Calculated properties

SevenNet-0 (machine-learned potential) predicts that Mo6Al7 [R-3m] has a lowest zone-centre optic mode frequency (negative when imaginary) of -31.86 cm⁻¹.